We ran DFT (r2SCAN) on monoclinic WNiO₄ ((001) biaxial strain, ε = -1.5%) (remark: doubtful) and found that its hole mass (harmonic mean over directions) is 1.575 m_e.